{"formula": "Mo6Ni7", "sg": "R-3m, no. 166", "case": "+3% uniaxial strain along [1-100], other dimensions held", "xc": "EAM (force field)", "energy relative to the unstrained cell [meV/atom]": 10.91, "uniaxial stress, positive in tension [GPa]": 8.542}
{"formula": "ScHf2Fe9", "sg": "R-3m, no. 166", "case": "-3% uniaxial strain along [0001]", "xc": "PET-OMat-S (machine-learned potential)", "energy relative to the unstrained cell [meV/atom]": 8.052, "uniaxial stress, positive in tension [GPa]": -6.410}
{"formula": "orthorhombic tridymite (SiO2)", "sg": "C2221", "case": "+1.6% biaxial strain in the (010) plane", "xc": "rigid-ion Morse (force field)", "energy relative to the unstrained cell [meV/atom]": 0.935, "mean in-plane stress, positive in tension [GPa]": 0.579}
{"formula": "Ba2CuAgSb2", "sg": "P-6m2, no. 187", "case": "-1% uniaxial strain along [11-20]", "xc": "PBEsol", "energy relative to the unstrained cell [meV/atom]": 0.808, "uniaxial stress, positive in tension [GPa]": -0.869}
{"formula": "Ti6NiAl", "sg": "Pm-3", "case": "-0.5% biaxial strain in the (001) plane", "xc": "MEAM (force field)", "energy relative to the unstrained cell [meV/atom]": 0.761, "mean in-plane stress, positive in tension [GPa]": -1.519}
{"formula": "Sn3PtS7Te", "sg": "R3m, no. 160", "case": "+3% uniaxial strain along [0001], other dimensions held", "xc": "MACE-MPA-0 (machine-learned potential)", "energy relative to the unstrained cell [meV/atom]": 6.088, "uniaxial stress, positive in tension [GPa]": 2.574}
{"formula": "Ba2Cu2AsSbF2", "sg": "P4mm, no. 99", "case": "-2.4% biaxial strain in the (001) plane", "xc": "r2SCAN", "remark": "doubtful", "energy relative to the unstrained cell [meV/atom]": 6.820}
{"formula": "C40 CrSi2", "sg": "P6222, no. 180", "case": "+2% uniaxial strain along [11-20]", "xc": "SCAN+rVV10", "energy relative to the unstrained cell [meV/atom]": 5.283, "uniaxial stress, positive in tension [GPa]": 7.474}
{"formula": "LaY3Ag4O4", "sg": "I4mm, no. 107", "case": "+2% biaxial strain in the (100) plane, other dimensions held", "xc": "MACE-MPA-0 (machine-learned potential)", "energy relative to the unstrained cell [meV/atom]": 7.297, "mean in-plane stress, positive in tension [GPa]": 2.873}
{"formula": "Zr2TiSn2Se10", "sg": "P3m1, no. 156", "case": "-2.4% uniaxial strain along [1-100]", "xc": "rev-vdW-DF2", "energy relative to the unstrained cell [meV/atom]": 4.496, "uniaxial stress, positive in tension [GPa]": -2.312}
{"formula": "orthorhombic-I HfO2", "case": "+1% uniaxial strain along [100]", "xc": "PBEsol", "energy relative to the unstrained cell [meV/atom]": 1.043, "uniaxial stress, positive in tension [GPa]": 3.341}
{"formula": "PdCo2Pt5Ni2", "sg": "P2/m, no. 10", "case": "+2% uniaxial strain along [100], other dimensions held", "xc": "EAM (force field)", "energy relative to the unstrained cell [meV/atom]": 5.552, "uniaxial stress, positive in tension [GPa]": 6.639}
{"formula": "WGeO4", "sg": "Pnna, no. 52", "case": "+1% biaxial strain in the (001) plane", "xc": "PBEsol", "energy relative to the unstrained cell [meV/atom]": 1.260, "mean in-plane stress, positive in tension [GPa]": 1.726}
{"formula": "ZnO", "sg": "P3m1", "case": "+3.6% biaxial strain in the (0001) plane", "xc": "rigid-ion Morse (force field)", "energy relative to the unstrained cell [meV/atom]": 18.93, "mean in-plane stress, positive in tension [GPa]": 6.859}
{"formula": "TaNb2Mo3", "sg": "P2/m", "case": "-0.5% biaxial strain in the (001) plane", "xc": "PET-MAD-S 1.6 (machine-learned potential)", "energy relative to the unstrained cell [meV/atom]": 0.551, "mean in-plane stress, positive in tension [GPa]": -1.060}
{"formula": "tetradymite (Bi2Te2S)", "sg": "R-3m, no. 166", "case": "+6.75% shear strain between [1-100] and [0001]", "xc": "r²SCAN+D3(BJ)", "energy relative to the unstrained cell [meV/atom]": 4.855, "shear stress [GPa]": 0.538}
{"formula": "Cs2RbAsF6", "sg": "Fm-3m, no. 225", "case": "-2.4% biaxial strain in the (110) plane", "xc": "r2SCAN", "energy relative to the unstrained cell [meV/atom]": 5.140, "mean in-plane stress, positive in tension [GPa]": -1.506}
{"formula": "MnNi5Fe2", "sg": "I4/mmm", "case": "-3% biaxial strain in the (001) plane", "xc": "MEAM (force field)", "energy relative to the unstrained cell [meV/atom]": 21.30, "mean in-plane stress, positive in tension [GPa]": -10.34}
{"formula": "CoAgCu3", "sg": "R3m, no. 160", "case": "-2% biaxial strain in the (0001) plane", "xc": "EAM (force field)", "energy relative to the unstrained cell [meV/atom]": 7.164, "mean in-plane stress, positive in tension [GPa]": -4.648}
{"formula": "Cd2SnPbPAs3", "sg": "P1, no. 1", "case": "+2% biaxial strain in the (001) plane", "xc": "PBEsol", "energy relative to the unstrained cell [meV/atom]": 4.145, "mean in-plane stress, positive in tension [GPa]": 1.217}
{"formula": "Ga4Al2N3AsP2", "sg": "R3, no. 146", "case": "+1.6% biaxial strain in the (0001) plane", "xc": "MACE-MPA-0 (machine-learned potential)", "energy relative to the unstrained cell [meV/atom]": 3.709, "mean in-plane stress, positive in tension [GPa]": 2.338}
{"formula": "PtCu3Al", "sg": "Imm2, no. 44", "case": "+2.25% shear strain between [001] and [100]", "xc": "MACE-MPA-0 (machine-learned potential)", "energy relative to the unstrained cell [meV/atom]": 1.063, "shear stress [GPa]": 1.154}
{"formula": "corundum-type In2O3", "sg": "R-3c", "case": "-4.5% uniaxial strain along [1-100]", "xc": "PET-MAD-S 1.6+D3(BJ) (machine-learned potential)", "energy relative to the unstrained cell [meV/atom]": 16.86, "uniaxial stress, positive in tension [GPa]": -9.364}
{"formula": "Ba2Mg2Sb3", "sg": "C2/m, no. 12", "case": "+1% uniaxial strain along [001]", "xc": "PET-OMat-S (machine-learned potential)", "energy relative to the unstrained cell [meV/atom]": 0.565, "uniaxial stress, positive in tension [GPa]": 0.519}
{"formula": "Fe2Co7Pt3", "sg": "Cm, no. 8", "case": "-1% biaxial strain in the (001) plane", "xc": "EAM (force field)", "energy relative to the unstrained cell [meV/atom]": 2.386, "mean in-plane stress, positive in tension [GPa]": -3.275}
{"formula": "SnTe", "sg": "Pnma, no. 62", "case": "+2.4% biaxial strain in the (100) plane, other dimensions held", "xc": "rev-vdW-DF2", "energy relative to the unstrained cell [meV/atom]": 8.162, "mean in-plane stress, positive in tension [GPa]": 1.617}
{"formula": "InCrO2", "sg": "C2/m", "case": "+1.5% biaxial strain in the (010) plane, other dimensions held", "xc": "PET-OMat-S (machine-learned potential)", "energy relative to the unstrained cell [meV/atom]": 6.153, "mean in-plane stress, positive in tension [GPa]": 4.661}
{"formula": "LaOs4As12", "sg": "Im-3", "case": "-2.4% uniaxial strain along [111], other dimensions held", "xc": "PET-OMat-S (machine-learned potential)", "energy relative to the unstrained cell [meV/atom]": 8.123, "uniaxial stress, positive in tension [GPa]": -5.931}
{"formula": "PbHfO3", "sg": "Ima2, no. 46", "case": "+1.5% shear strain between [001] and [010]", "xc": "PET-MAD-S 1.6 (machine-learned potential)", "energy relative to the unstrained cell [meV/atom]": 0.510, "shear stress [GPa]": 0.741}
{"formula": "rocksalt YN", "case": "+1.5% uniaxial strain along [001]", "xc": "LDA", "energy relative to the unstrained cell [meV/atom]": 3.156, "uniaxial stress, positive in tension [GPa]": 4.707}
{"formula": "K3TeO3F3", "sg": "R3", "case": "+1.5% biaxial strain in the (0001) plane", "xc": "r2SCAN", "energy relative to the unstrained cell [meV/atom]": 1.356, "mean in-plane stress, positive in tension [GPa]": 1.055}
{"formula": "Ta7Mo", "sg": "I4/mmm, no. 139", "case": "+1% biaxial strain in the (001) plane", "xc": "TM", "remark": "doubtful", "energy relative to the unstrained cell [meV/atom]": 2.495}